When gaseous GeFBr (name: bromofluorogermylene) is calculated with G0W0@ωB97X-D3(BJ)//ωB97X-D3(BJ), the binding energy of the occupied level numbered 1 from the HOMO, degenerate sets counted once is 10.6 eV, the binding energy of the occupied level numbered 2 from the HOMO, degenerate sets counted once is 11.1 eV, the binding energy of the occupied level numbered 3 from the HOMO, degenerate sets counted once is 11.2 eV, the binding energy of the occupied level numbered 4 from the HOMO, degenerate sets counted once is 14.3 eV, the binding energy of the occupied level numbered 5 from the HOMO, degenerate sets counted once is 15.0 eV and the binding energy of the occupied level numbered 6 from the HOMO, degenerate sets counted once is 18.1 eV. When a single interstitial Ir atom in a-MgAl₂O₄ (charge 0, mean over cells) is calculated with r2SCAN meta-GGA (remark: a learned potential made the glass), the Bader atomic charge of Ir at the TS of the hop is -0.42 e, the M_tot at the migration TS is 1 Bohr magnetons, the distance from Ir to its nearest atom at the transition state of migration is 1.96 Å and the strain energy of the amorphous host at the migration saddle point is 3.33 eV.